First-principles data

Compound & Symmetry & Case & Method & Remark & Isotropic hyperfine parameter a(⁶⁹Ga) [MHz] & Ga-69 dipolar hyperfine constant A$_{dip}$ (A∥ = A$_{iso}$ + 2A_dip) [MHz] \\
\hline
α-gallium mononitride & - & Co substitutional on Ga (Co$_\text{Ga}$), charge -1, spin 3/2, about C3v symmetry, nucleus: Ga with 4 N at 1.92 to 1.96 Å, 3.16 Å from the atom with the most spin, mean of 3 alike & DD-PBE0 on HSE06 geometries & the isotropic part lacks core polarization & 2.22 & 0.48 \\
InGaZnO4 & P2/m & vacancy of In next to interstitial H, Ga and Zn ordered in rows, charge -1, spin 1/2, on the In site with 6 O at a mean 2.19 Å, about Cs symmetry, nucleus: Ga with 5 O at 1.87 to 2.17 Å, 3.7 Å from the atom with the most spin, mean of 2 alike & PBEsol on HSE06 geometries & the isotropic part lacks core polarization & -8.53 & 0.23 \\
monoclinic gallium sesquioxide & - & F-N pair (F$_\text{O}$–N$_\text{O}$), charge +1, spin 1/2, on the O site with 3 Ga at a mean 1.91 Å and the O site with 3 Ga at a mean 1.87 Å, about C1 symmetry, nucleus: Ga with 3 O at 1.83 to 1.86 Å and 1 N at 1.90 Å, 1.9 Å from the atom with the most spin & PBEsol on HSE06 geometries & the isotropic part lacks core polarization & -108 & 2.55 \\